Calculated properties

Q: What does r2SCAN+rVV10 give for Ca6PtP2 [P-62m]?
A: The mean Bader effective charge Q_B of Ca is 1.30 e, the mean Bader effective charge Q_B of Pt is -3.37 e and the mean Bader effective charge Q_B of P is -2.21 e.

Task: estimate the r2SCAN result for Au₂Zn₂Bi [#139].
Answer: average volume of gold atoms by Bader partitioning 22.9 Å^3, average volume of zinc atoms by Bader partitioning 13.5 Å^3 and average volume of bismuth atoms by Bader partitioning 24.7 Å^3

Q: What does r2SCAN give for CoPd₅Pt₆ [#71]?
A: The mean Bader effective charge Q_B of Co is 0.76 e, the mean Bader effective charge Q_B of Pd is 0.10 e and the mean Bader effective charge Q_B of Pt is -0.21 e.

Q: What does r2SCAN give for YPdGa2 [Cmcm]?
A: The principal component of the electric field gradient at the yttrium site is 3.33 ×10²¹ V/m², the Y quadrupolar asymmetry parameter η_Q is 0.79, the principal component of the electric field gradient at the gallium site is 4.03 ×10²¹ V/m², the Ga quadrupolar asymmetry parameter η_Q is 0.22, the magnitude of the Ga quadrupole coupling constant is 16.7 MHz and the position of the highest-frequency peak in the gallium NQR spectrum is 8.40 MHz.

Q: What does r2SCAN give for ThPu₂C₂ [#166]?
A: The calculated bandgap is 0.00 eV.

Q: What does r2SCAN give for Ti₃Mo₂Pt [#65]?
A: The average volume of titanium atoms by Bader partitioning is 10.0 Å^3, the average volume of molybdenum atoms by Bader partitioning is 20.0 Å^3 and the average volume of platinum atoms by Bader partitioning is 23.2 Å^3.

Task: estimate the r2SCAN result for SrScO(AsO₄) [#15].
Answer: average volume of strontium atoms by Bader partitioning 16.9 Å^3, average volume of scandium atoms by Bader partitioning 8.6 Å^3, average volume of arsenic atoms by Bader partitioning 7.7 Å^3 and average volume of oxygen atoms by Bader partitioning 15.4 Å^3

Q: What does r2SCAN give for Ba₅GeSi₂ [#140]?
A: The real part of the dielectric function at 633 nm is 5.3 and the optical dielectric constant (imaginary part, 633 nm) is 15.

Q: What does r2SCAN give for RhPtP [#216]?
A: The plasma energy ħω_p is 4.84 eV, the rms band velocity at the Fermi level is 4.04 ×10⁵ m/s and the resistivity–mean free path product (ρλ) is 13.0 ×10⁻¹⁶ Ω m².

Q: What does r2SCAN give for YHfIr2 [P4/mmm]?
A: The volume is 18.7 Å^3/atom.

Q: What does r2SCAN give for LaCe₂RhPd₂Pb₃ [#38]?
A: The distance between the nearest rhodium and lead atoms is 2.85 angstrom, the distance between the nearest palladium and lead atoms is 2.92 angstrom, the distance between the nearest cerium and palladium atoms is 3.14 angstrom and the distance between the nearest lanthanum and palladium atoms is 3.15 angstrom.

Q: What does r2SCAN give for Ba₂Pd₄AuGe₃ [#115]?
A: The density of states at the Fermi level with spin-orbit coupling is 0.50 per eV per atom.

Task: estimate the r2SCAN result for Mg4Au5In [P4/mmm].
Answer: distance between the nearest magnesium and gold atoms 2.80 angstrom and distance between the nearest gold and indium atoms 3.00 angstrom

Task: estimate the r2SCAN result for TaV2Rh [Ama2].
Answer: hyperbolic bandwidth 0.00 eV and mean imaginary dielectric constant ε₂ due to interband transitions at wavelengths of 800 to 2500 nm 66

Q: What does r2SCAN+U give for LiSrWF₈ [#82]?
A: The valence-band hole effective mass within the ab plane is 19 m_0.

Task: estimate the r2SCAN result for the 99Ru Mössbauer spectrum of Y₃RuGa₃Sn₂ [#189].
Answer: Ru isomer shift δ (vs. Ru metal) -0.32 mm/s, signed quadrupole coupling constant (QCC) of Ru 0.16 mm/s, principal component of the electric field gradient at the ruthenium site 2.04 ×10²¹ V/m² and Ru quadrupolar asymmetry parameter η_Q 0.00

Task: estimate the r2SCAN result for MgPtSi [#62].
Answer: modulus of rigidity 43.3 GPa, Young's modulus E 117 GPa, Poisson's coefficient ν 0.35, calculated density 8.56 g/cc, K 129 GPa and universal anisotropy 1.0

Q: What does r2SCAN give for InAsO₄ [#62]?
A: The mean Bader effective charge Q_B of In is 2.07 e, the mean Bader effective charge Q_B of As is 2.86 e and the mean Bader effective charge Q_B of O is -1.23 e.

Q: What does r2SCAN give for Sr₂Zn₃AlGe₄ [#115]?
A: The (ρλ)_max (worst transport axis) is 331 ×10⁻¹⁶ Ω m².

Q: What does r2SCAN+rVV10 shifted to the HSE06 gap give for AgAlGeSe₄ [#82]?
A: The calculated blueshift of the absorption onset from the bandgap is 0.08 eV, the energy at which direct absorption first reaches 10 per micrometre is 2.82 eV, the 589 nm absorption coefficient due to k-conserving transitions is 0.00 per μm and the maximum theoretical PV efficiency for a 0.5-micrometer-thick absorber (direct absorption only) is 11.1 %.

Task: estimate the r2SCAN result for Zr₂CoGe [#11].
Answer: distance between the nearest cobalt and germanium atoms 2.49 angstrom and distance between the nearest zirconium and cobalt atoms 2.64 angstrom

Q: What does r2SCAN give for Na3Cr2USe6 [C2/m]?
A: The average volume of sodium atoms by Bader partitioning is 9.5 Å^3, the average volume of chromium atoms by Bader partitioning is 11.6 Å^3, the average volume of uranium atoms by Bader partitioning is 20.9 Å^3 and the average volume of selenium atoms by Bader partitioning is 33.5 Å^3.

Q: What does r2SCAN give for ScPd₆Zn [#123]?
A: The intensity reflection coefficient at 450 nm is 59 %, the intensity reflection coefficient at 550 nm is 57 %, the intensity reflection coefficient at 633 nm is 52 % and the intensity reflection coefficient at 650 nm is 51 %.

Q: What does r2SCAN give for SrCaMg₂F₈ [#82] (remark: elastically unstable)?
A: The elastic tensor component C11 is 116 GPa, the elastic tensor component C12 is 65.1 GPa, the elastic tensor component C13 is 40.3 GPa, the elastic tensor component C33 is 105 GPa, the elastic tensor component C44 is 19.1 GPa and the elastic tensor component C66 is -9.3 GPa.